Computed values

AlCmO3 (R-3c, #167) | r²SCAN | absolute local spin moment on curium including SOC: 6.26 μ_B
CsRbNaBP2 (C2/m) | r²SCAN+rVV10 | volume per atom: 30.1 Å³ per atom